{"formula": "Sn segregated at the Σ3 (111)[1-10] symmetric tilt grain boundary in fcc Ir", "case": "area per solute atom of 0.77 nm²", "xc": "DFT (r2SCAN)", "remark": "not checked against measurements", "FS segregation energy with the solute in its most stable site on either fracture surface, substitutional site in bulk Ir as zero (negative = bound) [eV]": -2.10}